DFT results

crystal, case, functional, remark, mean bond length in cation layer 7 (counted from the face with the higher vacuum level) [Å], mean bond length in cation layer 8 (counted from the face with the higher vacuum level) [Å]
a free-standing (110) film of 8 cation layers cut from monoclinic (P21/c) Hf0.5Zr0.5O2, "Hf and Zr in alternate planes, with 3 NH3 taken up on each face per 38 Å² cell", r2SCAN+rVV10, not checked against measurements; some molecules are loosely bound and turn easily; sensitive to the arrangement of H, 2.149, 2.125